First-principles data

At the PBEsol level, La2 N4 Nb1 O2 Ta1 (Pm) shows a V/N of 13.1 A^3/atom.
According to PBEsol, Mn1 Rh1 (Pm-3m) has a bulk modulus K of 206 GPa.
According to PBEsol, Cd1 Pb2 S3 (I4/mmm) (remark: without LO-TO splitting) has a maximum zone-center phonon frequency (no LO-TO splitting) of 265 1/cm.
At the SevenNet-l3i5 (machine-learned potential) level, Ge1 Rh4 Ti1 Zn2 (P4/mmm) (33% unlike-species pairs, P4/mmm ordering) shows a V/N of 14.1 A^3/atom.
At the PBEsol level, Na2Mo2O7 (P-1) (remark: doubtful) shows a lattice parameter c of 7.863 Å.
At the rMS-RPBEl level, Al1 La1 Zn1 (P6_3mc) (in the LaZnIn lattice) shows a density of states N(E) averaged over approximately EF ± 0.2 eV of 0.204 states/eV per atom.
At the HSE06 level, Ba1 Gd2 Se3 (C2/m) ((100) plane strained biaxially by +1.6%, remaining dimensions unchanged) shows a density of states N(E) averaged over approximately EF ± 0.4 eV of 0.353 states/eV per atom, a largest local magnetic moment (spin contribution) of 7.181 Bohr magnetons, a strain energy of 6.394 meV atom⁻¹ and a mean in-plane stress σ∥ (positive = tensile) of 2.216 GPa.
According to r2SCAN, Hg1 Pb1 Se1 Te1 (P2/m) has a V/N of 29.4 A^3/atom.
According to EV93, As4 Ca1 Ir4 La1 (P4/mmm) has a density of states N(E) averaged over approximately EF ± 0.2 eV of 0.494 states/eV per atom.
According to PBEsol, RuPt5 (C2/m) (at 16 GPa) has a θD from the mean sound velocity of 345.3 K.
At the N12-SX level, Pd7Ge (Fm-3m) shows a theoretical band gap Eg of 0.00 eV.
At the HSE06 level, coesite (SiO2) (C2/c) (uniaxial [001] strain of -1.6%) (remark: doubtful: a label or description may not fit the structure that was computed) shows a theoretical band gap Eg of 7.72 eV. As measured, unstrained SiO2 (quartz, P3121) has a band gap of 9.0 eV (approximate).